Simulation summary

Q: What does r2SCAN give for BaNi2Si (P63/mmc, #194)?
A: The formation energy is -0.44 eV/atom.

Q: What does r2SCAN+rVV10 give for the (010) surface of Ir2Pt (Cmcm) (11.6 Å film)?
A: The electronic density of states near the Fermi level (within about 0.2 eV) is 1.014 states/eV per atom.

Q: What does HSE06 give for Bi_{Se} (site 3 of 3) in ordered CsLaS0.5Se1.5 (P3m1, #156) (1/12 substitution)?
A: The calculated widest band gap in the vicinity of the Fermi level is 1.360 eV, the calculated ε(lowest unoccupied) − ε(highest occupied) is 0.000 eV, the total magnetic moment per cell is 1 μB and the maximum local spin moment is 0.368 μB.

Task: estimate the r2SCAN+rVV10 result for v_{Fe}[0] (site 1 of 5) in Fe7Co (Pmmm, #47) (supercell of 32 atoms).
Answer: electronic density of states near the Fermi level (within about 0.4 eV) 0.559 states/eV per atom, spin polarisation of the electronic states near the Fermi level -52.76 % and maximum local spin moment 2.969 μB